First-principles data

Crystal & Symmetry & Theory & Remark & Result \\
\hline
TaAuPtNi & I-4m2, #119 & DFT (PBEsol) & - & density of states within about 0.2 eV of the Fermi level 0.679 states/eV per atom; mean Fermi velocity 2.794 10⁵ m/s; shear modulus (Hill average) 85.60 GPa; Young's modulus (Hill average) 230.6 GPa; elastic constant C11 314.0 GPa; elastic constant C12 238.2 GPa \\
TiW2Co & Imm2 & MACE-MPA-0 (machine-learned potential) & - & lowest optical phonon at the zone centre (negative if imaginary) 104.2 cm⁻¹ \\
SnSi$_{2}$P$_{3}$ & P1, #1 & DFT (r2SCAN) & doubtful: it includes the strain energy of another functional's geometry & energy of formation -0.08 eV/atom \\
Sr$_{4}$Po$_{3}$S & Pm-3m, #221 & MGGAC & - & hole mass (harmonic mean over directions) 0.387 m_e \\